DFT results

Formula & Symmetry & System & Method & Remark & Maximum zone-center phonon frequency (no LO-TO splitting) [cm⁻¹] \\
\hline
ordered BeSe0.25Te0.75 & P-4m2, #115 & at 6 GPa & PBEsol & without LO-TO splitting & 603 \\
TlIrRuHf & F-43m, #216 & - & PET-OMAD-S (machine-learned potential) & without LO-TO splitting & 178 \\
PbSn2Si & P-6m2, #187 & -3% uniaxial deformation along [0001] & HSE06 & without LO-TO splitting & 433 \\
ZrHfGe2O8 & I-4m2, #119 & +3% (100) biaxial strain & PBEsol & without LO-TO splitting & 849 \\